Computed values

Q: What does PBE give for Fe2Ni3Ga3Ge2 (space group Cmcm)?
A: The net magnetic moment μ is 0.22 Bohr magnetons per atom.

Q: What does PBEsol give for CoRhAl₂ (space group No. 123) (external pressure of 12 GPa)?
A: The net magnetic moment μ is 0.04 Bohr magnetons per atom.

Task: estimate the PBE+U result for LaVF₆ (space group No. 67).
Answer: net magnetic moment μ 0.25 Bohr magnetons per atom

Task: estimate the PBE result for TaVNi (space group Amm2).
Answer: net magnetic moment μ 0.00 Bohr magnetons per atom

Task: estimate the PBE result for VAlSe₃ (space group No. 155).
Answer: net magnetic moment μ 0.40 Bohr magnetons per atom

Task: estimate the PBE+U result for Mg₃VRhO₆ (space group No. 167).
Answer: net magnetic moment μ 0.18 Bohr magnetons per atom

Q: What does PBE give for FeCo2Te4 (space group C2/m)?
A: The net magnetic moment μ is 0.20 Bohr magnetons per atom.

Task: estimate the PBEsol result for CrPO5 (space group P4/n) (on the lattice of MoPO5).
Answer: net magnetic moment μ 0.14 Bohr magnetons per atom

Q: What does PBEsol give for Nb₄VN₅ (space group No. 139) (under biaxial strain of +3% in the (100) plane, other dimensions fixed)?
A: The net magnetic moment μ is 0.13 Bohr magnetons per atom.

Task: estimate the PBE+U result for NaNi₅F₁₂ (space group No. 65).
Answer: net magnetic moment μ 0.50 Bohr magnetons per atom

Q: What does LDA give for TaVSe₅ (space group No. 26)?
A: The net magnetic moment μ is 0.11 Bohr magnetons per atom.

Q: What does HSE06 give for alpha-FeSO₄ (space group No. 63) (moments aligned ferromagnetically)?
A: The net magnetic moment μ is 0.67 Bohr magnetons per atom.

Task: estimate the LDA result for MnFe₃Co₂Ni₂ (space group No. 69).
Answer: net magnetic moment μ 2.01 Bohr magnetons per atom

Task: estimate the PBEsol result for D019 WCo3 (space group P63/mmc).
Answer: net magnetic moment μ 0.19 Bohr magnetons per atom

Q: What does r²SCAN give for LiBiCrO4 (space group P4322)?
A: The net magnetic moment μ is 0.29 Bohr magnetons per atom.

Task: estimate the PBEsol result for BiVN2F2 (space group Cmmm) (+6.75% shear strain between [001] and [100]).
Answer: net magnetic moment μ 0.19 Bohr magnetons per atom

Task: estimate the PBE+U result for NaCdNiF₆ (space group No. 163).
Answer: net magnetic moment μ 0.00 Bohr magnetons per atom

Q: What does PBE give for Cd₃CuSn₂O₈ (space group No. 6)?
A: The net magnetic moment μ is 0.07 Bohr magnetons per atom.

Task: estimate the PBE+U result for Mg₂Ni₂OF₆ (space group No. 227).
Answer: net magnetic moment μ 0.00 Bohr magnetons per atom

In experiments on CdCr2S4 (Fd-3m), the saturation moment per atom is 0.793 μB (spinel, single crystal, 4.2 K, vapor transport grown).
Q: What does PBE+U give for spinel CdCr2S4 (space group Fd-3m)?
A: The net magnetic moment μ is 0.86 Bohr magnetons per atom.

Q: What does r²SCAN give for an atomically thin sheet of CrFeBr₆?
A: The net magnetic moment μ is 0.25 Bohr magnetons per atom.

Q: What does PBE give for LuVAg (space group Fmm2)?
A: The net magnetic moment μ is 0.00 Bohr magnetons per atom.

Q: What does PBEsol give for Fe₆PtAu (space group No. 123) (under uniaxial strain of -0.75% in the [110] direction)?
A: The net magnetic moment μ is 2.01 Bohr magnetons per atom.

Task: estimate the PBEsol result for AuAgCo2In2 (space group P-6m2) (remark: not the ground state).
Answer: net magnetic moment μ 0.47 Bohr magnetons per atom

Task: estimate the PBEsol result for FePtPdNi (space group No. 47) (under biaxial strain of -4.5% in the (010) plane, other dimensions fixed).
Answer: net magnetic moment μ 1.11 Bohr magnetons per atom

Q: What does LDA (VWN) give for Co₃Pb₂ (space group No. 166)?
A: The net magnetic moment μ is 0.68 Bohr magnetons per atom.

As measured, PtNi3 (Pm-3m) has a saturation moment per atom of 0.38 μB (Cu3Au type (L1_2), ordered, annealed, ordered; extrapolated to 0 K).
Task: estimate the r2SCAN+rVV10 result for L12 PtNi3 (space group Pm-3m).
Answer: net magnetic moment μ 0.68 Bohr magnetons per atom

Q: What does PBEsol give for NaKNiF₄ (space group No. 107)?
A: The net magnetic moment μ is 0.29 Bohr magnetons per atom.

Q: What does PBE+U give for Ba4Y2Co6O13 (space group Fmmm)?
A: The net magnetic moment μ is 0.00 Bohr magnetons per atom.

Q: What does revPBE give for CsCl-type FeAl (under biaxial strain of +1.6% in the (001) plane, other dimensions fixed)?
A: The net magnetic moment μ is 0.37 Bohr magnetons per atom.

Task: estimate the PBEsol result for PtCo₃SnS₂ (space group No. 166) (under uniaxial strain of +0.8% in the [0001] direction).
Answer: net magnetic moment μ 0.38 Bohr magnetons per atom

Q: What does PBE give for FePt₂Ni (space group No. 47)?
A: The net magnetic moment μ is 1.09 Bohr magnetons per atom.